Calculated properties

Calculations on an O vacancy with added N near the interface of nitrided SiO2 on the polar faces of 4H-SiC (nitrided SiO2/4H-SiC(0001) Si-face interface 1, 0.9 Å into the amorphous SiO2) with HISS (remark: one site in one model; not checked against measurements) yield a passivation reaction energy referenced to N2 molecules, with the Fermi level at midgap of 4H-SiC (negative = exothermic) of -0.50 eV and a NH3-based passivation reaction energy with 3/2 H2 by-product (negative if exothermic), Fermi energy at mid-gap of 4H-SiC of 0.73 eV.